Calculated properties

Formula	Space group	Case	Method	Result
trigonal GdHf₂N₃	P-3m1	(10-11) surface plane	r2SCAN	surface energy 1.87 J/m²
BaAlGeH	P3m1	-	r2SCAN	density 4.59 g/cm³; energy above competing phases -92 meV/atom; cohesive energy 3.60 eV/atom
Cr3Ni7	C2/m	(111) surface	r2SCAN	surface energy 2.55 J/m²
cubic NiGe₂ (nickel digermanide)	Fm-3m	-	r2SCAN	formation energy -0.12 eV per atom
orthorhombic Mg₁₁Zn₂₄SnO₃₆	Fmm2	(010) surface plane	r2SCAN	surface energy 1.01 J/m²
orthorhombic Ag₂Zn₇	Cmcm	-	r2SCAN	calculated band gap 0.00 eV
tetragonal Cd₂TeSe	I-42d	-	DD-RSH-CAM with spin-orbit coupling	calculated excess of the least direct gap over the band gap by DD-RSH-CAM 0.00 eV
orthorhombic LuNb₂B₄	Immm	-	r2SCAN	density 8.55 g/cm³; energy above competing phases 42 meV/atom; cohesive energy 6.75 eV/atom; states at Fermi level 0.22 per eV per atom